Calculated properties

transition-state theory with Eckart tunneling on CCSD(T)//ωB97X-D3(BJ) gives the gas-phase proton-transfer reaction Ga(C₂H₅)I₂ + HI → GaI₃ + C₂H₆ (remark: the same calculation in ωB97M-V missed its lab check on rates; its basis overbinds saddles with such heavy atoms, so the barrier is probably too low) a log10 of the rate constant in cm³ molecule⁻¹ s⁻¹ (100 °C, high-pressure limit) of -20.4, a log10 of the rate constant in cm³ molecule⁻¹ s⁻¹ (200 °C, high-pressure limit) of -19.0, a log10 of the rate constant in cm³ molecule⁻¹ s⁻¹ (300 °C, high-pressure limit) of -18.1 and a log10 of the rate constant in cm³ molecule⁻¹ s⁻¹ (400 °C, high-pressure limit) of -17.5.

transition-state theory with Eckart tunneling on r²SCAN-D4//ωB97X-D3(BJ) predicts that the gas-phase protolysis MoHCp2F + HF → MoCp2F2 + H2 (remark: the same calculation in ωB97M-V missed its lab check on rates) has a log10 of the rate constant in cm³ molecule⁻¹ s⁻¹ (100 °C, high-pressure limit) of -35.0, a log10 of the rate constant in cm³ molecule⁻¹ s⁻¹ (200 °C, high-pressure limit) of -30.3, a log10 of the rate constant in cm³ molecule⁻¹ s⁻¹ (300 °C, high-pressure limit) of -27.1 and a log10 of the rate constant in cm³ molecule⁻¹ s⁻¹ (400 °C, high-pressure limit) of -24.9.